Ag<sub>2</sub>Sn<sub>2</sub>Sr (I4/mmm)
functional: r2SCAN+rVV10
magnetic moment: 0.00 μB/atom

Gd<sub>2</sub>OS<sub>2</sub> (Pnma)
functional: DFT-r2SCAN
magnetic moment: 0.00 μB/atom

Al<sub>4</sub>Co<sub>5</sub>Mn (P4/mmm)
functional: DFT-r2SCAN
remark: the magnetic order is undecided
magnetic moment: 0.48 μB/atom

LaNiBiO (P4/nmm)
functional: DFT-PBEsol
magnetic moment: 0.00 μB/atom

Y11Ni4Zn9 (Cmmm)
functional: DFT-r2SCAN
magnetic moment: 0.00 μB/atom

SnHfTe4 (Cmc21)
functional: rev-vdW-DF2
magnetic moment: 0.00 μB/atom

hexagonal La<sub>2</sub>O<sub>3</sub> (P-3m1)
functional: DFT-r2SCAN
magnetic moment: 0.00 μB/atom

HfTaTc<sub>2</sub> (Fm-3m)
functional: DFT-r2SCAN
magnetic moment: 0.00 μB/atom